When a single Cu adatom on one layer of pseudomorphic Mo on W(110) is calculated with r²SCAN+rVV10 (remark: the added element's arrangement is assumed), the shortest distance to an Mo atom at the transition state of the lowest-barrier hop is 2.48 angstrom, the saddle-point height over the outermost atom of the clean surface, lowest-energy hopping path is 2.02 angstrom, the Bader charge at the transition state of the lowest-barrier hop is -0.24 e and the magnitude of the adatom's Hirshfeld spin moment at the transition state of the lowest-barrier hop is 0.00 μ_B.
When the Ru monomer on Mo(110) with a quarter of the first-layer atoms replaced by Au is calculated with r²SCAN+rVV10 (remark: the added element's arrangement is assumed), the shortest interatomic distance to Mo at the equilibrium adsorption site (lowest in energy) is 2.38 angstrom, the elevation above the unadsorbed surface's outermost atom at the energetically lowest site is 1.37 angstrom, the Bader charge at the preferred adsorption site is -0.47 e and the abs(μ_spin) on the adatom (Hirshfeld, lowest site) is 0.00 μ_B.